Calculated properties

fluorinated α-Al2O3(0001), with 15.3 F per nm², reaction Al(OH)* + F* + H2O(g) → Al(OH)2* + HF(g) at a top Al atom (originally bonded to 3 O and 3 F), 1.37 nm² cell by r²SCAN+rVV10 (remark: not checked against measurements) => ΔE_rxn for the ligand-uptake step 0.32 eV